Calculated properties

| compound | theory | remark | hopping rate per path along the step edge, at its foot, at 25 °C [s⁻¹] | hopping rate per path along the step edge, at its foot, at 100 °C [s⁻¹] | hopping rate per path along the step edge, at its foot, at 250 °C [s⁻¹] | hopping rate per path along the step edge, at its foot, at 400 °C [s⁻¹] |
|---|---|---|---|---|---|---|
| a single Cu adatom at a B step (with a triangular microfacet) of Co(0001) | transition-state theory on r2SCAN+rVV10 with RPBE's prefactor | this method missed its lab check on barriers | 1.2e+08 | 8.3e+08 | 7.5e+09 | 2.5e+10 |